{"formula": "CaZnTeS", "sg": "R3m", "xc": "r²SCAN+rVV10", "magnetic moment [Bohr magnetons per atom]": 0.00}
{"formula": "Y2CuGe3", "sg": "Fmmm", "xc": "PBEsol", "magnetic moment [Bohr magnetons per atom]": 0.00}